First-principles data

## AgMnF4 (P21/c)
DFT (r2SCAN) results
crystal density: 5.09 g/cm³
formation energy with respect to competing phases: -12 meV atom⁻¹
cohesive energy (E_coh): 3.92 eV atom⁻¹

## BiHgO3 (R3)
r²SCAN+D4 results
crystal density: 10.29 g/cm³
formation energy with respect to competing phases: 84 meV atom⁻¹

## MgAl2O4 (Pmma)
DFT (r2SCAN) results
crystal density: 3.55 g/cm³
cohesive energy (E_coh): 6.11 eV atom⁻¹
measured: MgAl2O4 (Fd-3m): cohesive energy 6.101 eV per atom; MgAl2O4 (spinel): density 3.6 g/cm³ (polycrystal, true density of electrofused product, pores excluded)

## LiMn3AsTe2 (P21/m)
DFT (r2SCAN) results
crystal density: 4.68 g/cm³
cohesive energy (E_coh): 3.31 eV atom⁻¹

## HfSeS (Pnma)
DFT (PBE) results
crystal density: 6.54 g/cm³
formation energy with respect to competing phases: 63 meV atom⁻¹
cohesive energy (E_coh): 5.43 eV atom⁻¹

## FeTa2O6 (P42/mnm)
DFT (PBE) results
crystal density: 8.02 g/cm³
formation energy with respect to competing phases: 32 meV atom⁻¹
cohesive energy (E_coh): 6.86 eV atom⁻¹
measured: density 7.9 g/cm³ (tapiolite)

## Mo(OH)3 (P1)
r²SCAN+rVV10 results
crystal density: 4.39 g/cm³
formation energy with respect to competing phases: 59 meV atom⁻¹
cohesive energy (E_coh): 4.40 eV atom⁻¹

## AgTaS2 (P63mc)
r²SCAN+rVV10 results
crystal density: 8.21 g/cm³
cohesive energy (E_coh): 5.29 eV atom⁻¹
D(EF): 0.067 per eV per atom

## Mo4NiP (P4/mcc)
DFT (r2SCAN) results
crystal density: 9.40 g/cm³
formation energy with respect to competing phases: 105 meV atom⁻¹
cohesive energy (E_coh): 5.28 eV atom⁻¹
D(EF): 0.65 per eV per atom

## Ta14Re2PdSe2 (I4/mmm)
r²SCAN+rVV10 results
crystal density: 15.73 g/cm³
formation energy with respect to competing phases: 33 meV atom⁻¹
cohesive energy (E_coh): 7.81 eV atom⁻¹
D(EF): 0.49 per eV per atom

## Tb6OsPt (I222)
DFT (r2SCAN) results
crystal density: 10.54 g/cm³
formation energy with respect to competing phases: 50 meV atom⁻¹
D(EF): 0.48 per eV per atom

## Sr2BeN2 (I4/mmm)
DFT (r2SCAN) results
crystal density: 4.09 g/cm³
formation energy with respect to competing phases: -32 meV atom⁻¹
cohesive energy (E_coh): 4.38 eV atom⁻¹